DFT results

TaLuRa2O6 (space group P-3m1) | PBE0 | static dielectric constant ε0: 32
WTa2TiSr2O12 (space group P3) | HSE | static dielectric constant ε0: 18
Nb3ScO6 (space group R32) | HSE | static dielectric constant ε0: 14
TiNiLa2O6 (space group P-1) | r2SCAN+U, with HSE06's ε∞ | static dielectric constant ε0: 54
FeNaO2 (space group Pna21) | PBEsol+U | static dielectric constant ε0: 8
Ga4CaO7 (space group C2/c) | r2SCANh | static dielectric constant ε0: 10
α-BiB3O6 | r2SCANh | static dielectric constant ε0: 8; vs experimental value: static permittivity 12 (α, single crystal, 298 K, component eps11, constant stress)
Li2CN2 (space group R-3) | r²SCAN | static dielectric constant ε0: 4
IrSc6O12 (space group R-3) | r2SCAN, with HSE06's ε∞ | static dielectric constant ε0: 24
ilmenite-type NbLiO3 (space group R-3) | r2SCANh | static dielectric constant ε0: 21; vs experimental value: NbLiO3 (R3c): static permittivity 28 (single crystal, 298 K, component along modulating field)
Ta2ScCaO3N3 (space group R3) | HSE | static dielectric constant ε0: 65
Sn2MgLi2Te4 (space group R-3m) | r2SCAN+rVV10 | static dielectric constant ε0: 60
AlScDy2TeSe5 (space group Cm) | r2SCAN+D4 | static dielectric constant ε0: 22
Na8LiC3N15 (space group R3m) | r²SCAN | static dielectric constant ε0: 6
V4Ta2O9 (space group P321) | r2SCAN+U, with HSE06's ε∞ | static dielectric constant ε0: 15
LiErMgWN4 (space group Pc) | r²SCAN | static dielectric constant ε0: 11
W2InKO8 (space group P-3m1) | r²SCAN | static dielectric constant ε0: 6
BiAsO4 (space group P21/m) | r2SCAN+rVV10 | static dielectric constant ε0: 22
Na2Mg2AlP3O12 (space group Iba2) | r²SCAN | static dielectric constant ε0: 12
ordered DyAlTe0.5Se2.5 (space group Amm2) | r2SCAN+D4 | static dielectric constant ε0: 24
TiZnAgCsS4 (space group P2) | HSEsol | static dielectric constant ε0: 6
WMgO4 (space group C2/m) | r2SCANh | static dielectric constant ε0: 7; vs experimental value: WMgO4 (P2/c): static permittivity 18 (298 K, eps22 component, 5-500 kHz)
Cu2BF7 (space group P-1) | r2SCAN+U+rVV10, with HSE06's ε∞ | static dielectric constant ε0: 4
rhombohedral TiBaO3 | r²SCAN | static dielectric constant ε0: 37; vs experimental value: static permittivity 500 (trigonal, 173 to 203 K, approximate, below 1e8 Hz)